Computed values

crystal, space group, case, method, result
SrLaAg2Ga2, P-3m1, -1.2% uniaxial strain along [11-20], DFT (r2SCAN), electronic density of states near the Fermi level (within about 0.2 eV) 0.895 states/eV per atom
TaRhPt, #44, -, DFT (r2SCAN), electronic density of states near the Fermi level (within about 0.2 eV) 0.605 states/eV per atom; average vF 4.862 10⁵ m/s; isotropically averaged Drude plasma energy 5.347 eV; direction-averaged ρλ 9.717 10⁻¹⁶ Ω m²
WRu2Ir, #63, -, r²SCAN+SOC, electronic density of states near the Fermi level (within about 0.2 eV) 0.603 states/eV per atom
V3Fe, #223, "(001) biaxial strain, ε = -2.25%", AM05, electronic density of states near the Fermi level (within about 0.2 eV) 0.792 states/eV per atom; strain energy 20.46 meV per atom; mean in-plane stress (negative in compression) -12.32 GPa